First-principles data

Formula; Space group; Case; Method; Remark; Result; measured
Pt2IrNiSi4; Pm; -; PBEsol; -; "calculated density 11.23 g cm⁻³; average nearest-neighbour interatomic distance 2.367 Å; a 5.393 Å; cell length b 3.501 Å; c 5.903 Å; β (conventional cell) 90.46 °"; -
TiAu3Al8; C222; -; PBEsol; -; "calculated density 6.812 g cm⁻³; average nearest-neighbour interatomic distance 2.689 Å; a 5.314 Å; cell length b 9.126 Å; c 8.592 Å; average Au-site bond length (10 nearest neighbors) 2.716 Å"; -
WMoSe4; P-6m2; -; rev-vdW-DF2; -; "calculated density 8.005 g cm⁻³; average nearest-neighbour interatomic distance 2.540 Å; a 3.302 Å; c 13.09 Å; average Se-site bond length (3 nearest neighbors) 2.540 Å"; -
α-cristobalite SiO2; -; -; PBE; -; "calculated density 2.188 g cm⁻³; average nearest-neighbour interatomic distance 1.636 Å; c 7.077 Å; shortest Si nearest-neighbor distance 1.636 Å"; density 2.3 g/cm³ (low cristobalite, 296 K), a = 4.971, c = 6.918 Å (tetragonal)
CoNi; Fd-3m; -; PBEsol; -; "calculated density 9.437 g cm⁻³; average nearest-neighbour interatomic distance 2.446 Å; a 6.919 Å"; -
cubic ReO3; Pm-3m; +2% uniaxial strain along [001]; PBEsol; -; "calculated density 7.152 g cm⁻³; average nearest-neighbour interatomic distance 1.891 Å; distance from rhenium to the closest atom in its first coordination shell 1.881 Å; maximum distance from Re to its first-shell neighbors 1.921 Å; average strain perpendicular to the loading direction -0.156 %"; unstrained ReO3 (Pm-3m): density 7.43 g/cm³
MnTiO4; Cmmm; -; LDA; not the ground state; "calculated density 4.859 g cm⁻³; average nearest-neighbour interatomic distance 1.878 Å; a 6.275 Å; cell length b 6.327 Å; c 2.872 Å; average Ti-site bond length (6 nearest neighbors) 1.931 Å"; -
TiWCo4; R-3m; -; r2SCAN; -; "calculated density 10.46 g cm⁻³; average nearest-neighbour interatomic distance 2.474 Å; a 4.707 Å; c 23.21 Å; average W-site bond length (16 nearest neighbors) 2.792 Å"; -
B2 AlRh; -; -; PBE; -; "calculated density 7.976 g cm⁻³; average nearest-neighbour interatomic distance 2.599 Å; a 3.001 Å; average Al-site bond length (8 nearest neighbors) 2.599 Å"; density 8.1 g/cm³ (X-ray), a = 2.986 Å (CsCl type)
GaAlP2; P3m1; -; PBE; -; "calculated density 3.157 g cm⁻³; average nearest-neighbour interatomic distance 2.381 Å; a 3.884 Å; c 6.388 Å; average P-site bond length (4 nearest neighbors) 2.384 Å"; -
Co2Cd2N; Cmmm; -; PBE; not the ground state; "calculated density 8.469 g cm⁻³; average nearest-neighbour interatomic distance 2.165 Å; a 5.391 Å; cell length b 5.422 Å; c 4.785 Å; average Co-site bond length (2 nearest neighbors) 1.912 Å"; -
CuSb4; Ccce; -; PBEsol; -; "calculated density 7.541 g cm⁻³; average nearest-neighbour interatomic distance 2.676 Å; a 6.153 Å; cell length b 12.22 Å; c 6.447 Å; average Sb-site bond length (9 nearest neighbors) 3.168 Å"; -